DFT results

When an isolated pair of neutral S and Ti atoms (lowest electronic state found, relative to the separate atoms) is calculated with scalar-relativistic LDA (remark: not checked against measurements), the interaction energy (1.6 Å apart) is -1.736 eV and the interaction energy (1.8 Å apart) is -5.387 eV.

We ran r²SCAN+rVV10//rev-vdW-DF2 on SiH3N(CH3)2 adsorbed on Si-terminated C49-TiSi2(021) (axes a < c < b) (remark: the same calculation in rev-vdW-DF2 missed its lab check on binding energies; the surface itself rearranges) and found that its harmonic free energy of adsorption at 10 Pa (200 °C) is 0.09 eV, its harmonic free energy of adsorption at 10 Pa (300 °C) is 0.40 eV and its harmonic free energy of adsorption at 10 Pa (400 °C) is 0.70 eV.

When a C atom (in C8H25HfN4; bonded to 3 H and N; one of 8 alike) of reacted Hf(NMe2)4 (turned into C8H25HfN4 (with H from the slab, on Hf and O)) on HfO2 (amorphous, 6.7 surface OH per nm²) (θ = 0.84 nm⁻²) is calculated with r²SCAN+rVV10 (remark: one small patch, and a learned potential made the glass; other products may be lower), the shortest bond length C-H is 1.09 Å, the longest bond length C-H is 1.10 Å, the bond length C-N is 1.45 Å and the height above the adsorbate-free surface's top heavy atom is 2.8 Å.

We ran r²SCAN on cubic RuAl (Pm-3m) (tensile axis ∥ [111], all other σij = 0) and found that its Young's modulus (at small strain) is 335 GPa.

We ran HSE on a gallium-site vacancy in beta-Ga2O3 (C2/m) (charge 0, spin 1/2, on the Ga site with 4 O at a mean 1.84 Å, about C1 symmetry, nucleus: Ga with 4 O at 1.83 to 1.85 Å, 3.98 Å from the atom with the most spin) (remark: this charge is never the stable one; the isotropic part lacks core polarization) and found that its principal ⁶⁹Ga hyperfine value (smallest in size) is 2.27 MHz, its principal ⁶⁹Ga hyperfine value (middle in size) is 2.67 MHz and its principal ⁶⁹Ga hyperfine value (largest in size) is 5.28 MHz.

We ran ωB97X-D3(BJ) on gaseous FCN⁻ (doublet, anion of: cyanogen fluoride) and found that its Hirshfeld charge on the F atom is -0.30 e, its Hirshfeld charge on the C atom is -0.22 e, its Hirshfeld charge on the N atom is -0.49 e, its Hirshfeld spin population on the F atom is 0.25, its Hirshfeld spin population on the C atom is 0.47 and its Hirshfeld spin population on the N atom is 0.28.

When hydrolytic Si–N scission mediated by aqueous H3PO4 in a SiH(OH)2-NHSiH3 cluster representing silicon nitride (associative pathway, 3 additional explicit waters, etchant concentration 1 mol/L) is calculated with ωB97M-V/SMD//B3LYP-D4 (remark: this method missed its lab check; in ωB97M-V/SMD it lies below a neighboring minimum, so is no barrier from that side), the Gibbs energy of the second transition state relative to the separated reactants (H transfer, 25 °C) is 16.3 kJ/mol.

We ran r²SCAN on a Zn atom (bonded to 5 O at 2.00 to 2.17 Å) in amorphous In-Zn-O with In:Zn = 1:3 (defect-free quenched configuration #3) (remark: such values missed their lab check; a learned potential made the glass) and found that its quadrupole coupling C_Q of ⁶⁷Zn is -3.9 MHz and its field-gradient asymmetry η is 0.85.

When the reaction SiCl3* → SiCl2* + Cl* on Ru(0001) is calculated with optB88-vdW//rev-vdW-DF2 (remark: not checked against measurements), the reaction energy (each species adsorbed separately) is -0.78 eV.

We ran r²SCAN on an O atom (bonded to 4 Zn at 1.89 to 2.00 Å) in amorphous In-Zn oxide (In:Zn = 1:1) (defect-free, quenched sample 1) (remark: such values missed their lab check; a learned potential made the glass) and found that its quadrupole coupling C_Q of ¹⁷O is 0.94 MHz and its field-gradient asymmetry η is 0.50.

When *HCOO → *CO2 + *H over Rh(111) is calculated with rev-vdW-DF2, the C-H distance in the transition state (breaking bond) is 1.42 Å, the magnitude of the transition state's imaginary frequency (rigid slab) is 518 cm-1, the net Bader charge on the adsorbate in the transition state is -0.63 e and the zero-point correction to the forward barrier is -0.17 eV.

We ran detailed balance with unit sticking on rev-vdW-DF2 on adsorbed SiH3I on Si-terminated tetragonal WSi2(112) (remark: this method missed its lab check on binding energies) and found that its log10 of the desorption rate constant in s⁻¹ (200 °C) is 10.9, its log10 of the desorption rate constant in s⁻¹ (300 °C) is 11.6 and its log10 of the desorption rate constant in s⁻¹ (400 °C) is 12.1.